SevenNet-0 (machine-learned potential) run on Mo3Al8 in C2/m, V substituting for Mo (11-fold site), 1 in 9 (remark: doubtful: it relaxed to a cell whose proportions differ from the given one's by over 8%) finished: substitutional energy = 0.60 eV
DFT-LDA run on Rh4Ir5 in Immm finished: DOS near EF (about ±0.2 eV) = 1.062 states/eV per atom
r2SCAN meta-GGA run on KNOF2 in Pnma finished: volume per atom = 15.5 A^3/atom
r2SCAN meta-GGA run on Au8Ir in I4/mmm, substitutional copper impurity at the gold site (next to 11 Au and 1 Ir), 12.5% Cu substitution finished: unit-cell edge length a = 8.616 Å, unit cell dimension c = 4.000 Å, doped-site bond distance d_avg, averaged over the 12 nearest neighbours = 2.829 Å, ΔV/V (per-atom volumes) = -3.573 %
SevenNet-0 (machine-learned potential) run on Cr4MoHf in F-43m, neutral hafnium vacancy defect, 24-atom cell, μi = μi(pure element) finished: defect formation energy = 4.41 eV
GGA-PBEsol run on NiIrV6 in Pm-3, substitutional gold impurity at the iridium site, 1 of 4 replaced finished: substitutional energy = 1.78 eV
HSE03 run on ordered Ta1.5Nb1.5Pt (10-10) surface in R32, film thickness 6.3 Å finished: calculated band gap Eg = 0.00 eV
GGA-PBEsol run on Fe3B4 in Immm, (010) surface, 4.4 Å film finished: specific surface energy = 3.14 J m⁻²
HISS run on SrNi2P2 in I4/mmm finished: calculated band gap Eg = 0.00 eV [observed: SrNi2P2 (phase not stated): band gap = 0 eV (a metal, no gap)]
HSE06 hybrid DFT run on ordered MgSe0.5Te0.5 in P4/mmm, substitutional arsenic impurity at the tellurium site, 1 of 8 replaced finished: calculated maximum gap around the Fermi energy = 1.350 eV, calculated E_LUMO − E_HOMO = 0.000 eV
PET-OMAD-S (machine-learned potential) run on Ga4InNAs4 in Cm finished: bulk elastic modulus = 72 GPa
GGA-PBEsol run on Ti2ZrHf3N6 in P1, neutral hafnium vacancy defect (site 2 of 3), 36-atom cell, μi = μi(pure element) finished: defect formation energy = 2.54 eV
r2SCAN meta-GGA run on manganese aluminum in Pm-3m, substitutional rhodium impurity at the aluminum site, 1 of 16 replaced (remark: doubtful) finished: total magnetic moment per cell = 54.18 μ_B
HSE06 hybrid DFT run on IrSc2Mg (110) surface in P4/mmm, film thickness 4.4 Å finished: calculated band gap Eg = 0.00 eV
MACE-MPA-0 (machine-learned potential) run on Zn2AuSrGe in Fmm2 finished: elastic stiffness coefficient c44 = 31.37 GPa, Poisson's ratio from the Hill-averaged bulk and shear moduli = 0.326, polycrystalline longitudinal sound velocity = 3.541 km/s, shear sound speed (polycrystalline) = 1.800 km/s, θD from the mean sound velocity = 216.9 K
HSE06 hybrid DFT run on zinc-blende BeSe in F-43m, Cr substituting for Be, 1 in 27 finished: total magnetic moment per cell = 4 μ_B, maximum local spin moment = 3.608 μ_B
HISS run on sodium tetrathiotantalate in I-42m finished: electron effective mass m* = 1.01 mₑ
GGA-PBEsol run on FeNaP (101) surface in P4/nmm, film thickness 9.8 Å finished: work function Φ = 4.08 eV
rev-vdW-DF2 run on TaTe4Cl in C2/c finished: volume per atom = 29.2 A^3/atom
r2SCAN meta-GGA run on VNbO5 in Pnma, substitutional indium impurity at the vanadium site, 1 of 4 replaced (remark: doubtful: the moment doesn't fit the electron count, so bands are partly filled on this k-mesh) finished: calculated maximum gap around the Fermi energy = 1.952 eV, calculated E_LUMO − E_HOMO = 0.000 eV
SevenNet-l3i5 (machine-learned potential) run on AcSrO2I in I4mm finished: elastic stiffness coefficient c44 = 2.65 GPa, Poisson's ratio from the Hill-averaged bulk and shear moduli = 0.357
r2SCAN+rVV10 run on rubidium hexafluorozirconate in P-3m1, substitutional oxygen impurity at the fluorine site, 1 of 18 replaced (remark: doubtful) finished: calculated maximum gap around the Fermi energy = 3.947 eV
GGA-PBEsol run on Ni3Pu in R-3m finished: DOS near EF (about ±0.4 eV) = 2.133 states/eV per atom, spin polarisation near the Fermi level = 70.64 %, maximum local spin moment = 4.519 μ_B
rev-vdW-DF2 run on ZrCl2I2 in C2/c finished: ΔEf = -1.62 eV atom⁻¹